Computed values

formula; case; theory; result
Rh2 Ti1; (010)-cut slab, thickness of about 12 Å, with substitution of the outermost Ti by Mn; DFT (PBEsol); "mean distance to the nearest neighbour 2.620 Å; height between the outermost atoms 9.642 Å; distance from a replaced site to the nearest atom of the rest of the film 2.624 Å"
spinel Mg2VO4; Mn at the Mg position, site fraction 1/8; DFT (PBEsol); "density of states within about 0.4 eV of the Fermi level 0.372 states/eV per atom; spin polarisation near the Fermi level 86.78 %; net spin moment of the cell 9 μB; largest spin moment on one atom 3.837 μB"